HfZrO<sub>4</sub> (HZO) in Cmmm, neutral Hf vacancy (V<sub>Hf</sub>), 24-site supercell, all Δμ = 0 relative to the elemental phases by PET-OMat-S (machine-learned potential) => formation energy 16.99 eV
Ga2 In1 P1 Sb2 in P3m1, neutral P vacancy (V<sub>P</sub>), 24-site supercell, all Δμ = 0 relative to the elemental phases by PET-MAD-S 1.6 (machine-learned potential) => formation energy 2.58 eV
Bi2 Ge1 Te4 in R-3m, neutral Ge self-interstitial (Ge<sub>i</sub>), 28-site supercell, all Δμ = 0 relative to the elemental phases by SevenNet-0 (machine-learned potential) (remark: doubtful: it includes the strain energy of another functional's geometry) => formation energy 0.56 eV
Li2 S1 Sb2 Se3 in P1, neutral N interstitial (N<sub>i</sub>), 32-site supercell, all Δμ = 0 relative to the elemental phases by AM05 (remark: doubtful: it includes the strain energy of another functional's geometry) => formation energy 1.86 eV
Bi3 Sb3 Se4 Te5, neutral Se-on-Te antisite (Se<sub>Te</sub>) (site 5 of 5) in a sheet, 30-site supercell, all Δμ = 0 relative to the elemental phases by LDA => formation energy -0.23 eV
InGa3Al2N6 in Cm, neutral N vacancy (next to 1 Al and 3 Ga), 24-atom cell, from the pure elements by MACE-MPA-0 (machine-learned potential) => formation energy 3.75 eV
In6 S1 Se5 in P1, neutral In vacancy (V<sub>In</sub>) (site 2 of 6), 36-site supercell, all Δμ = 0 relative to the elemental phases by r2SCAN+D3(BJ)-ATM (remark: doubtful: it includes the strain energy of another functional's geometry) => formation energy 2.84 eV
SnGe3 in R3m, neutral Sn-on-Ge antisite (next to 3 Ge and 1 Sn), 28-atom cell, Sn-rich by PBEsol => formation energy 0.00 eV